Simulation summary

[rev-vdW-DF2] dissociation of adsorbed CH3N(CH2)CH3 into adsorbed CH3N(CH2)CH2 and H on Ni(111) (remark: this method missed its lab check): activation barrier from the adsorbed reactant = 0.81 eV
[r2SCAN+rVV10 on rescaled rev-vdW-DF2 geometries] single Zn_Rh defect on a site 2.2 Å under the stepped (211) surface of Rh (remark: the same calculation in rev-vdW-DF2 missed its lab check on pure metals; the slab may have a lower magnetic state): substitution energy (Zn taken from solid Zn, Rh returned to solid Rh) = -0.85 eV, segregation energy (from the like site 4.5 Å deep, negative if this site is favored) = -0.43 eV
[r2SCAN with half a core hole] underdense amorphous InGaZnO4 of density 4.75 g/cm³, O atom (neighbours Zn at 2.05 Å (which has 4 O), In at 2.17 Å (5 O), In at 2.19 Å (3 O), In at 2.30 Å (6 O); 2.94 Å from the defect) at an O vacancy (charge 0; the missing O was bonded to 2 In and 1 Zn; nearest metals In at 1.8 Å, Zn at 2.2 Å, In at 2.5 Å, Ga at 3.3 Å and In at 3.6 Å), broadening width 1 eV, energies corrected to reproduce the experimental peak in ZnO (remark: not checked against measurements; a learned potential made the glass; includes a lasting rearrangement of the glass): peak cross-section of the O K-edge absorption (1st of 4 peaks) = 1.33 Mb, peak cross-section of the O K-edge absorption (2nd of 4 peaks) = 0.68 Mb, peak cross-section of the O K-edge absorption (3rd of 4 peaks) = 0.89 Mb, peak cross-section of the O K-edge absorption (4th of 4 peaks) = 0.60 Mb
[RPBE-D3//r2SCAN+rVV10] SiH3Cl adsorbate on a bare silicon (100) substrate, p(2×2) buckled-dimer surface, undissociated, 0.85 molecules/nm² (remark: the same calculation in r2SCAN+rVV10 missed its lab check; at best metastable, as a reacted form is lower in r2SCAN+rVV10): adsorption energy (negative if bound) = -0.35 eV